According to r2SCAN+rVV10, Fm-3m Cu(100) on Pnma Ca2Ge(001) has a closest atomic contact across the interface of 2.61 angstrom and an interface dipole of 2.12 eV. According to r2SCAN+rVV10, the fcc aluminum(110)/tetragonal Si3Ge(112) [diamond structure (110)] interface has a closest atomic contact across the interface of 2.50 angstrom and an interface dipole of -1.05 eV. At the r2SCAN+rVV10 level, the tetragonal titanium aluminide (110)/orthorhombic lead zirconate (001) interface, coincidence cell 2 shows a closest atomic contact across the interface of 1.87 angstrom and an interface dipole of 1.44 eV. According to r2SCAN+rVV10, the hexagonal Ta2GaC(0001)/hexagonal cadmium sulfide (0001)A interface has a closest atomic contact across the interface of 2.48 angstrom and an interface dipole of 1.31 eV. According to r2SCAN+rVV10, the tetragonal V8N(100)/rhombohedral KNdTe2(10-11) interface has a closest atomic contact across the interface of 2.68 angstrom and an interface dipole of 1.87 eV. At the r2SCAN+rVV10 level, R-3m PtCoO2(01-12) on I-42d ZnGeAs2(101) shows a closest atomic contact across the interface of 1.93 angstrom and an interface dipole of 0.349 eV. At the r2SCAN+rVV10 level, the orthorhombic scandium monosilicide (111)/fluorite calcium fluoride (110) interface, coincidence cell 4 shows a closest atomic contact across the interface of 2.06 angstrom and an interface dipole of 2.20 eV. According to r2SCAN+rVV10, the hexagonal Pd2Ge(10-10)/WC-type zirconium monotelluride (10-11) interface has a closest atomic contact across the interface of 2.65 angstrom and a work function difference (Pd2Ge minus ZrTe) of 1.43 eV. At the r2SCAN+rVV10 level, the ZrSi2-type hafnium digermanide (010)/orthorhombic magnesium dititanate (001) interface shows a closest atomic contact across the interface of 2.02 angstrom and an interface dipole of -0.418 eV. At the r2SCAN+rVV10 level, the bcc potassium(111)/rhombohedral antimony triiodide (0001) interface shows a closest atomic contact across the interface of 3.23 angstrom and an interface dipole of -1.88 eV. According to r2SCAN+rVV10, the B2 VTc(110)/cubic gallium phosphide (110) interface has a closest atomic contact across the interface of 2.31 angstrom and an interface dipole of 0.0601 eV. At the r2SCAN+rVV10 level, the fcc gold(100)/cubic barium oxide (100) interface shows a closest atomic contact across the interface of 3.05 angstrom and an interface dipole of 2.10 eV. According to r2SCAN+rVV10, the L12 NbIr3(111)/hexagonal tungsten diselenide (0001) interface has a closest atomic contact across the interface of 2.53 angstrom and an interface dipole of 1.04 eV. At the r2SCAN+rVV10 level, the bcc tantalum(110)/tetragonal barium tritelluride (100) interface shows a closest atomic contact across the interface of 2.72 angstrom and an interface dipole of -0.451 eV. At the r2SCAN+rVV10 level, the fcc gold(111)/orthorhombic calcium chloride (100) interface shows a closest atomic contact across the interface of 2.62 angstrom and an interface dipole of -0.780 eV. At the r2SCAN+rVV10 level, Pnma Ni2Ge(101) on P21/m In6S7(001) shows a closest atomic contact across the interface of 2.22 angstrom and an interface dipole of -0.554 eV. According to r2SCAN+rVV10, the tetragonal molybdenum disilicide (110)/orthorhombic strontium bismuth tantalate (100) interface has a closest atomic contact across the interface of 1.71 angstrom and an interface dipole of -0.145 eV. At the r2SCAN+rVV10 level, the orthorhombic nickel germanide (001)/tetragonal bismuth oxyfluoride (001) interface shows a closest atomic contact across the interface of 2.04 angstrom and an interface dipole of 0.561 eV. At the r2SCAN+rVV10 level, the fcc platinum(111)/orthorhombic indium oxyfluoride (011) interface shows a closest atomic contact across the interface of 2.11 angstrom and an interface dipole of 0.333 eV. At the r2SCAN+rVV10 level, the hexagonal LiPd(10-10)/rhombohedral boron(11-20) interface shows a closest atomic contact across the interface of 2.12 angstrom and an interface dipole of 0.0134 eV. At the r2SCAN+rVV10 level, Cmcm NbB(010) on Pbam Ca2SnO4(101) shows a closest atomic contact across the interface of 2.01 angstrom and an interface dipole of 1.97 eV. According to r2SCAN+rVV10, the hexagonal carbon(0001)/cubic rubidium hexachloroplumbate (111) interface has a closest atomic contact across the interface of 3.34 angstrom and an interface dipole of -1.71 eV. According to r2SCAN+rVV10, the rhombohedral PtTe(0001)/trigonal CaZn2As2(0001) interface has a closest atomic contact across the interface of 2.70 angstrom and an interface dipole of 0.158 eV. According to r2SCAN+rVV10, P63/mmc Zr(0001) on P4/nmm AgLaOS(001) has a closest atomic contact across the interface of 2.64 angstrom and an interface dipole of 0.560 eV.